Task: estimate the BLYP result for monoclinic GaIn2P3Y6 (C2/m, #12) (ε_biax = +1% in the (010) plane).
Answer: density of states within about 0.4 eV of the Fermi energy 0.529 states/eV per atom, ΔE vs. the undeformed cell 1.943 meV/atom and ⟨σ∥⟩ (tension positive) 1.059 GPa

Task: estimate the HSE06 result for ScHgZnAl (F-43m).
Answer: volume per atom 18.4 Å^3/atom

Q: What does rigid-ion Morse (force field) give for orthorhombic MnNiO2 (Cmmm, #65) (under 8 GPa pressure) (remark: without LO-TO splitting)?
A: The top zone-centre optical mode is 733 cm^-1.

Task: estimate the RS-DDH result for orthorhombic F3H2P (Cmcm, #63) (under 2 GPa pressure).
Answer: theoretical Eg (direct) 11.43 eV

Task: estimate the r2SCAN result for cubic ordered Hf0.5Zr0.5Co2 (F-43m, #216).
Answer: a 6.820 Å, ρ_calc 10.59 g cm⁻³ and average distance from each atom to its closest neighbor 2.544 Å

Q: What does WC give for cubic LiNi2Si (Fm-3m, #225)?
A: The lowest optical-branch frequency at the BZ center (negative for an imaginary mode) is 217.6 cm^-1.

Q: What does PBEsol give for triclinic As3GaIn5PSb2 (P1, #1)?
A: The formation energy is -0.14 eV/atom.

Task: estimate the r2SCAN+D3(BJ) result for triclinic Al4Cl4SSe3 (P1, #1).
Answer: volume per atom 25.6 Å^3/atom

Q: What does LDA give for monoclinic In2NbO8V (P2, #3)?
A: The volume per atom is 11.2 Å^3/atom.

Q: What does r2SCAN give for SnGeSi2O8 (P2/m)?
A: The hole conductivity effective mass (directional harmonic mean) is 1.331 m₀, the G_VRH is 160.4 GPa, the Young's modulus E in the Hill approximation is 402.0 GPa, the νH is 0.253 and the longitudinal sound velocity vl (polycrystalline) is 9.271 km s⁻¹.

Q: What does r2SCAN-L give for orthorhombic AlGeSc (Cmcm, #63)?
A: The volume per atom is 17.8 Å^3/atom.

Experiment gives BaF2 (cubic fluorite, Fm-3m) a band gap of 11.0 eV.
Task: estimate the MS2 result for hexagonal barium fluoride.
Answer: theoretical VBM–CBM gap 6.23 eV

Task: estimate the rVV10 result for monoclinic MoS4Te (P2/m, #10) (ε_biax = +1% in the (100) plane) (remark: doubtful: it relaxed to a cell whose proportions differ from the given one's by over 8%).
Answer: density of states within about 0.2 eV of the Fermi energy 0.523 states/eV per atom, spin polarization P close to the Fermi level -14.34 %, maximum local spin moment 0.507 μB, ΔE vs. the undeformed cell 1.913 meV/atom and ⟨σ∥⟩ (tension positive) 1.329 GPa

Q: What does SevenNet-0 (machine-learned potential) give for tetragonal AlC2Ta (P4/mmm, #123)?
A: The formation energy is -0.20 eV/atom.

Task: estimate the HSE06 result for monoclinic AlInTe3 (P2_1/m, #11) (in the BiAlTe3 lattice).
Answer: theoretical VBM–CBM gap 1.22 eV

Q: What does HISS+SOC give for Mg6CuAg (I4/mmm)?
A: The density of states within about 0.2 eV of the Fermi energy is 0.271 states/eV per atom.

Q: What does LMBJ give for tetragonal barium molybdate (I4_1/amd, #141)?
A: The average electron effective mass is 2.07 m₀.

Task: estimate the HSE06 result for orthorhombic ordered Mg0.25Cd0.25Zn0.5 (Cmmm, #65) (remark: doubtful).
Answer: mean carrier speed at the Fermi energy 11.38 10⁵ m/s

Q: What does PET-OMAD-S (machine-learned potential) give for WPt2Cu (P4/mmm) (-0.75% biaxial strain in the (100) plane)?
A: The ΔE vs. the undeformed cell is 1.852 meV/atom and the ⟨σ∥⟩ (tension positive) is -2.848 GPa.

Task: estimate the TM result for Ba3Se2Te (P-3m1).
Answer: average electron effective mass 0.40 m₀

Q: What does PET-OMat-S (machine-learned potential) give for SnRuGe (F-43m)?
A: The formation energy is 0.02 eV/atom.

Q: What does HSE06 give for rhombohedral As4GaIn6P3 (R3m, #160)?
A: The average electron effective mass is 0.05 m₀.

Q: What does PBEsol give for Y2S3 (Fddd) (on the lattice of Sc2S3) (remark: without LO-TO splitting)?
A: The top zone-centre optical mode is 403 cm^-1.

Task: estimate the r2SCAN result for chalcopyrite BeGeN2 (biaxially strained by +2.4% in the (001) plane, cell otherwise fixed).
Answer: ΔE vs. the undeformed cell 14.24 meV/atom and ⟨σ∥⟩ (tension positive) 10.22 GPa